According to HSE, an Y-for-La substitution (YLa) (6-fold site) in La₄Ti₃O₁₂ in R3̄, rhombohedral (site fraction 1/12) has a substitution energy of 0.1 eV.
At the r²SCAN+D3(BJ)-ATM level, Zn substituting for Ag (site 2 of 4) in AgVO3 in P1 (1 in 8) (remark: doubtful: it includes the strain energy of another functional's geometry) shows a substitution energy of -1.2 eV.
According to r²SCAN, a N-for-O substitution (NO) (next to 2 Ir) in Ca₂Ir₂O₇ in I4₁/amd, tetragonal (site fraction 1/28) has a substitution energy of 2.3 eV.
According to r²SCAN+D4, Hg substituting for In in Cs2RbInI4 in P2/m (1 in 4) has a substitution energy of 1.4 eV.
According to SCAN+rVV10, a Pb-for-Ge substitution (PbGe) in A15 Nb₃Ge (site fraction 1/8) (remark: doubtful: it includes the strain energy of another functional's geometry) has a substitution energy of 1.4 eV.
According to r²SCAN+SOC, Zr substituting for Ta (site 3 of 3) in Ta5Mo3 in C2/m (1 in 15) (remark: doubtful: it includes the strain energy of another functional's geometry) has a substitution energy of 0.6 eV.
At the DFT-LDA level, Cd substituting for Ge in Fe2CoGe in F-43m (1 in 8) (remark: doubtful: it includes the strain energy of another functional's geometry) shows a substitution energy of 2.0 eV.
According to HSE, a Zn-for-Au substitution (ZnAu) in Ag₃AuSe₂ in R32, rhombohedral (site fraction 1/4) has a substitution energy of 0.4 eV.
At the HSE level, Ge substituting for Ga (site 1 of 2) in In5Ga2As7 in Cm (1 in 6) (remark: doubtful: it includes the strain energy of another functional's geometry) shows a substitution energy of 1.5 eV.
According to MACE-MPA-0 (machine-learned potential), Ca substituting for Nb in D022 NbPd3 in I4/mmm (1 in 9) has a substitution energy of 0.0 eV.
According to GGA-PBEsol, Pt substituting for Rh in Ti3IrRhIn3 in P3 (1 in 6) has a substitution energy of -0.3 eV.
According to GGA-PBEsol, Zr substituting for Ta in TiTaCo2Al4 in P4mm (1 in 4) has a substitution energy of -0.4 eV.
At the vdW-DF2 level, Y substituting for Sn in rock-salt SnSe in Fm-3m (1 in 16) (remark: doubtful) shows a substitution energy of -3.0 eV.
According to AM05, an Au-for-Mg substitution (AuMg) in MgSn₂ in P6̄2m, hexagonal (site fraction 1/12) (remark: doubtful: it includes the strain energy of another functional's geometry) has a substitution energy of -0.2 eV.
At the r²SCAN level, a Se-for-Bi substitution (SeBi) in Rb₂KAu₃Bi₂ in R3̄m, rhombohedral (site fraction 1/8) (remark: doubtful) shows a substitution energy of -0.5 eV.
At the r²SCAN level, a Bi-for-Te substitution (BiTe) (site 1 of 7) in Cd₈SeTe₇ in P3m1, trigonal (site fraction 1/21) shows a substitution energy of 2.1 eV.
At the AM05 level, a Ge-for-Sn substitution (GeSn) (6-fold site) in PdNiAu₂Sn₄ in P2/m, monoclinic (site fraction 1/16) (remark: doubtful: it includes the strain energy of another functional's geometry) shows a substitution energy of 0.3 eV.
According to HSE, a Sr-for-Cs substitution (SrCs) in Cs₂Li₂HfSe₄ in C222, orthorhombic (site fraction 1/8) (remark: doubtful: it includes the strain energy of another functional's geometry) has a substitution energy of 1.2 eV.
At the GGA-PBEsol level, In substituting for Y in Y3BiO6 in R-3 (1 in 12) shows a substitution energy of 5.4 eV.
At the r²SCAN level, a vanadium-for-In substitution in delafossite AgInO₂ in R3̄m, rhombohedral (site fraction 1/7) (remark: doubtful) shows a substitution energy of -1.8 eV.
According to SCAN, a Cr-for-vanadium substitution (Cr_{V}) in hexagonal VB₂ (site fraction 1/8) (remark: doubtful: it includes the strain energy of another functional's geometry) has a substitution energy of 1.3 eV.
According to r²SCAN, an Al-for-Ge substitution (AlGe) (site 6 of 6) in Ge₁₁C in C2, monoclinic (site fraction 1/22) has a substitution energy of -0.2 eV.
At the optPBE-vdW level, Mn substituting for As (4-fold site) in Cd2GeAs4 in Pnma (1 in 16) (remark: doubtful: it includes the strain energy of another functional's geometry) shows a substitution energy of 2.1 eV.
At the r²SCAN+rVV10 level, B substituting for C (6-fold site) in UCrC2 in Pnma (1 in 16) shows a substitution energy of 0.9 eV.